First-principles data

| formula | symmetry | functional | remark | formation energy [eV/atom] |
|---|---|---|---|---|
| rhombohedral CdNiCr3O8 | R-3m, rhombohedral | PBE+U | - | -1.7 |
| orthorhombic ordered Zr0.125Ti0.875Si | Pmmm, orthorhombic | LAK | doubtful: it includes the strain energy of another functional's geometry | -0.4 |
| monoclinic ordered W0.75Mo0.25Si2 | C2/m, monoclinic | DFT-LDA | doubtful: it includes the strain energy of another functional's geometry | -0.5 |
| tetragonal SrSc2HfO6 | P4/mmm, tetragonal | SevenNet-0 (machine-learned potential) | - | -2.9 |